Calculated properties

Within HSE06+D3, tetragonal F2 Xe1 in I4/mmm, No. 139 (at a pressure of 2 GPa) is found to have a theoretical minimum direct band gap of 4.396 eV.
Within DFT-LDA, orthorhombic Ca6 In3 Ni1 Pd2 in Cmmm, No. 65 (remark: doubtful: it includes the strain energy of another functional's geometry) is found to have an E_mix (ref. Ca2PdIn and Ca2NiIn, both P4/mmm) of 2.364 meV atom⁻¹.
Within MS-B86bl, cubic O8 Pb6 Si1 in F-43m, No. 216 is found to have a mean atomic volume of 20.8 Å3/atom.
Within DFT-LDA, K3TeH in Pm-3m is found to have a theoretical Eg of 2.76 eV.